HSE06 predicts that Ca2MnTc3O9 (space group Pnma) has an E_f of -2.09 eV per atom.
r2SCAN gives the (001) facet of YFe2Ge2 (space group I4/mmm) a surface energy per unit area of 1.62 J m-2.
r²SCAN+U predicts that HfW4O12 (space group I4/mmm) has a modulus of rigidity of 107 GPa and a Young modulus of 267 GPa.
r2SCAN gives LaAl4Si3 (space group P-3m1) a density of 3.25 g/cc, an energy above the convex hull of competing phases of 83 meV per atom, an E_coh per atom of 4.24 eV per atom and a D(EF) of 0.22 per eV per atom.
HSE06 gives Cs5Ge2TeS6 (space group P21/c) a calculated minimum direct band gap of 2.18 eV.
r2SCAN predicts that Mn4GaGe (space group P2/m) has a maximum local magnetic moment of 3.61 μ_B, a saturation magnetization of 0.00 T, an abs((N_↑ − N_↓)/(N_↑ + N_↓)) at EF of 0.00 % and a min(E_non-FM) − EFM of -124 meV per magnetic atom.
r²SCAN+DMFT at 600 K with J = 1.15 eV and a fixed double counting, paramagnetic predicts that orthorhombic Mn2B (space group Fddd) (j: 1.15, double counting: fixed, bands: r2scan, kelvin: 600) has a calculated paramagnetic-phase band gap from dynamical mean-field theory of 0.0 eV, a largest long-time local moment (z component, paramagnetic DMFT) of 1.64 μ_B and a largest unscreened (instantaneous) local moment along one axis within DMFT of 2.65 μ_B. Experimentally, Mn2B (phase not stated) has a band gap of 0 eV (a metal, no gap).
r2SCAN gives Nb3Mn3AlSi2 (space group P-62m) (remark: the magnetic order is undecided) a net magnetization of 0.96 Bohr magnetons per atom.